Simulation summary

Calculations on the reaction Ta((CH3)3CN)(N(CH3)2)2(NH)* → Ta((CH3)3CN)(HN(CH3)2)(N(CH3)2)N* on N-terminated ε-TaN(10-11) with rev-vdW-DF2 yield a N-H separation at the saddle point for the dissociating bond of 1.27 angstrom, a N-H bond length in the transition state (forming bond) of 1.41 angstrom, a rigid-slab imaginary frequency at the first-order saddle point, given as a positive number of 1360 1/cm, a Bader charge on the adsorbate in the transition state (net) of -0.69 e and a zero-point vibrational energy correction to the forward reaction barrier of -0.17 eV.